When Hf diffusing along the Σ11 (113)[1$\bar{1}$0] STGB of fcc Ir is calculated with DFT-r2SCAN (remark: this method missed its lab check), the solute segregation energy from the preferred site in bulk iridium (negative for binding) is -0.30 eV. We ran RPBE on interface diffusion of P along the Ir(111)‖3C-SiC(111) coincidence interface (Si-terminated 3C-SiC) (surface cell ratio 4:3, misorientation 30°, ε1 = 1.9% and ε2 = 1.9% in SiC) (remark: the same calculation in r2SCAN missed its lab check; an idealized interface) and found that its solute segregation energy from the preferred site in bulk iridium (negative for binding) is -1.28 eV. When migration of boron in the plane of the coincidence interface between Ir(111) and the Ti-terminated (111) face of TiN (surface cell ratio 16:13, misorientation 13.9°, ε1 = 0.8% and ε2 = 0.8% in TiN) is calculated with RPBE (remark: the same calculation in r2SCAN missed its lab check; an idealized interface), the solute segregation energy from the preferred site in bulk iridium (negative for binding) is -0.76 eV. We ran DFT-r2SCAN on O diffusion along the coincidence interface of Ir(111) with O-terminated α-quartz SiO2(0001) (surface cell ratio 13:4, misorientation 13.9°, ε1 = -0.4% and ε2 = -0.4% in SiO$_{2}$) (remark: this method missed its lab check; an idealized interface; metastable, as the host can rebuild around the defect) and found that its solute segregation energy from the preferred site in bulk iridium (negative for binding) is -2.92 eV. We ran DFT-r2SCAN on O diffusion along the coincidence interface of Ir(111) with Al-terminated α-Al$_{2}$O$_{3}$(0001) (surface cell ratio 3:1, misorientation 30°, ε1 = -1.1% and ε2 = -1.1% in Al$_{2}$O$_{3}$) (remark: this method missed its lab check; an idealized interface; the cell's two interfaces act on each other across the thin layer) and found that its solute segregation energy from the preferred site in bulk iridium (negative for binding) is -1.75 eV. We ran RPBE on O interface diffusion at the Ir(111) ∥ TaN(0001) CSL interface (WC-type TaN, N termination) (surface cell ratio 16:13, misorientation 13.9°, ε1 = 2.7% and ε2 = 2.7% in TaN) (remark: the same calculation in r2SCAN missed its lab check; an idealized interface; metastable, as the host can rebuild around the defect; some host atoms leave their sites in the lowest form) and found that its solute segregation energy from the preferred site in bulk iridium (negative for binding) is -2.29 eV.